Computed values

## α-titanium aluminum carbide 312
PBEsol results
theoretical band gap E_g: 0.0 eV
experiment: band gap = 0 eV (MAX phase, a metal, no gap)

## tetragonal zirconium diselenide in #137
HSEsol results
theoretical band gap E_g: 1.1 eV
experiment: ZrSe2 (1T, P-3m1): band gap = 1.1 eV